Computed values

crystal, system, functional, remark, result
Mg at the coincidence-site-lattice interface Ru(0001)/β-Si3N4(0001), "minimum-energy site, areal solute density 1/1.58 nm⁻², commensurate 25:3 surface cells, θ = 30°, ε(Si3N4) = 2.6%, 2.6%", DFT-r2SCAN, "an idealized interface, with no sites tried inside the Si3N4", nearest N neighbour distance from the Mg solute 2.21 Å; nearest Ru neighbour distance from the Mg solute 2.80 Å; nearest Si neighbour distance from the Mg solute 2.82 Å; Bader charge of the Mg solute 1.72 e; Mg solute Voronoi volume 14.3 Å³
magnesium at the coincidence-lattice interface of copper (111) with the nitrogen-terminated (111) face of TiN, "minimum-energy site, areal solute density 1/0.66 nm⁻², commensurate 4:3 surface cells, θ = 30°, ε(TiN) = -2.4%, -2.4%", DFT-r2SCAN, "an idealized interface, with no sites tried inside the TiN; the two sides sheared, so it depends on the coverage", nearest N neighbour distance from the Mg solute 2.08 Å; nearest Cu neighbour distance from the Mg solute 2.50 Å; nearest Ti neighbour distance from the Mg solute 2.87 Å; Bader charge of the Mg solute 1.66 e; Mg solute Voronoi volume 11.2 Å³
Mg at the Cu(111)/TaN(0001) coincidence interface with N-terminated WC-type TaN, "minimum-energy site, areal solute density 1/0.66 nm⁻², commensurate 4:3 surface cells, θ = 30°, ε(TaN) = -0.6%, -0.6%", DFT-r2SCAN, "an idealized interface, with no sites tried inside the TaN", nearest N neighbour distance from the Mg solute 2.05 Å; nearest Cu neighbour distance from the Mg solute 2.53 Å; Bader charge of the Mg solute 1.66 e; Mg solute Voronoi volume 11.2 Å³